Simulation summary

Compound, System, Theory, Remark, Result
hafnon (hafnium silicate), "Si antisite on the Hf site, net spin 0 μB at charge 0 and 1 μB at charge -1", DD-r2SCAN, -, acceptor ionization energy (0/-) 5.83 eV; charge-state transition level (0/-) under the CBM 2.75 eV
fluorinated (110) surface of rutile SnO₂ bearing 9.3 F atoms per nm², "ligand transfer F* + TiCl4 → Cl* + TiFCl3, which hands Cl to a top Sn atom (originally bonded to 5 O and 1 F), 1.29 nm² cell", r2SCAN+rVV10, sensitive to the slab's thickness, "chlorine-tin distance in the transition-state geometry, for the bond that forms 2.85 Å; titanium-fluorine distance in the transition-state geometry, for the bond that forms 2.04 Å; Ti-Cl separation at the saddle point (bond broken in the reaction) 2.35 Å; F-Sn separation at the saddle point (bond broken in the reaction) 2.06 Å; lower bound for the TS imaginary mode (magnitude) 39 cm⁻¹"